DFT results

Calculations on the (001) surface of Co2MnSi (Imm2) with r²SCAN yield a surface energy of 2.05 J/m2. With r²SCAN, we obtain for Hf₂GeN₄ (P2₁/m) a calculated electronic band gap of 1.61 eV. Calculations on Ti2RuSi (Cmcm) with r²SCAN yield a ΔEf of -0.81 eV per atom. Calculations on Co₃B₂ (Cmc2₁) with r²SCAN yield a calculated electronic band gap of 0.00 eV. Calculations on Na₄Li₂Co₂O₅ (P4₂/mnm) with r²SCAN+U yield a mass density of 2.89 g/cc and a decomposition energy ΔEd (compound minus competing phases) of 151 meV/atom. With r²SCANh, we obtain for ScVO3 (Pnma) a calculated direct band gap of 1.95 eV, a mass density of 4.67 g/cc and a decomposition energy ΔEd (compound minus competing phases) of 36 meV/atom. With r²SCAN, we obtain for copper zirconate (CuZrO₃) (P2₁/c) a volume of 11.4 Å3/atom. With rev-vdW-DF2, we obtain for Sn₄SbSe₇ (Cm) a mass density of 5.85 g/cc, a decomposition energy ΔEd (compound minus competing phases) of 25 meV/atom and a total DOS at the Fermi energy of 0.38 per eV per atom. Calculations on the (110) surface plane of Cu₂GeSb₂S₆ (I-42m) with r²SCAN+rVV10 yield a surface energy of 0.39 J/m2. With r²SCAN, we obtain for CuTi₂Te₄ (Fd-3m) a volume of 26.2 Å3/atom. With r²SCAN, we obtain for the (101) surface plane of B₂AsP (I-42d) (remark: may be polar) a surface energy of 1.99 J/m2. Calculations on SbB₂O₃(CO₃) (P6₃/mmc) with r²SCAN+rVV10 yield a ΔEf of -1.67 eV per atom. Calculations on Ti15MnC15H (R-3m) with r²SCAN yield a shear modulus G of 183 GPa and a Young's modulus of elasticity of 440 GPa. With r²SCAN, we obtain for Ga₆B (Pm-3m) a magnetic moment of 0.00 μB per atom. With r²SCAN, we obtain for SrRhAl (Imma) a magnetic moment of 0.00 μB per atom. Calculations on Ni₂Pd₃Au (Amm2) with r²SCAN yield a ΔEf of -0.01 eV per atom.